Computed values

Crystal  Symmetry  Case  experiment  Functional  Remark  Calculated largest gap near E<sub>F</sub> [eV]  Calculated E<sub>gap</sub> (HOMO-LUMO) [eV]  Total magnetic moment per cell [Bohr magnetons]  Maximum atom-resolved spin moment [Bohr magnetons]
SrAl4O7  C2/c  Hf substituting for Sr, 1 in 4  SrAl4O7 (C2/c): optical gap = 5.11 eV (powder, doped with 15% Dy3+, combustion synthesis, UV absorption)  PBE0  doubtful: the moment doesn't fit the electron count, so bands are partly filled on this k-mesh  4.088  0.000  1  0.420